We ran sX-LDA on B2AsSb (R3m, no. 160) (+0.8% biaxial strain parallel to (0001)) and found that its calculated bandgap energy is 1.00 eV. When K3Na3SbAs2H3 (R3, no. 146) is calculated with GGA-PBEsol, the harmonic mean of the directional hole effective masses is 0.795 m₀, the isotropic shear modulus μ (Hill approximation) is 7.60 GPa, the Hill Young's modulus E_H is 19.73 GPa, the highest Gamma-point phonon wavenumber of the calculated cell is 1925 cm⁻¹, the mixing energy relative to KNaSbH and KNaAsH in the P3m1 structure is 2.479 meV per atom and the polycrystalline Poisson's ratio ν (Hill average) is 0.298. We ran LDA (VWN) on P (P2/m, no. 10) (-0.5% [010] uniaxial strain) and found that its calculated bandgap energy is 0.00 eV. When unstrained P (bulk phosphorene (black phosphorus)) is measured, the band gap is 0.3 eV (298 K, bulk). We ran GGA-PBEsol on ScHf4N4 (I4/m) and found that its E_f is -1.75 eV atom⁻¹.